crystal; case; functional; remark; Hf 4f7/2 core-level binding energy (CLBE, from the surface's pre-adsorption vacuum level, aligned to one measured peak) [eV]
bare (-111) surface of monoclinic HfO2; "surface Hf atom (bonded to 6 O, and to O of the adsorbate; 0.8 Å below the adsorbate-free surface's top heavy atom) beside intact adsorbed Si(OEt)4, 0.76 nm⁻² coverage"; r2SCAN ΔSCF on r2SCAN+rVV10 geometries; "its lab check passed, but had no case like this; its calibration, in a metal, may not carry over; less sure for a transition metal in a compound"; 21.43